Computed values

When a magnesium-vacancy complex (Mg$_{C}$–V$_{C}$) in C (No. 227) (charge -3, spin 1/2, about Ci symmetry, nucleus: C with 3 C at 1.49 to 1.51 Å and 1 Mg at 2.07 Å, with the most spin, mean of 2 alike) is calculated with HSE, the carbon-13 contact hyperfine coupling is 85.5 MHz, the ¹³C anisotropic hyperfine parameter b (A∥ = a + 2b) is 24.2 MHz, the atomic spin population (Voronoi partitioning) is 0.210 electrons, the site-projected net spin of s character (PAW sphere) is 0.016 electrons and the site-projected net spin of p character (PAW sphere) is 0.132 electrons. We ran r²SCAN on HSE06 geometries on Mg on Si's site next to interstitial F in 4H-SiC (P63mc) (4H polytype, charge 0, spin 1/2, on the quasi-cubic site of Si, about Cs symmetry, nucleus: C with 4 Si at 1.86 to 1.89 Å, 2.92 Å from the atom with the most spin, mean of 2 alike) (remark: in a test radical the isotropic part was over 25% off the all-electron value) and found that its carbon-13 contact hyperfine coupling is 6.55 MHz and its ¹³C anisotropic hyperfine parameter b (A∥ = a + 2b) is 2.54 MHz.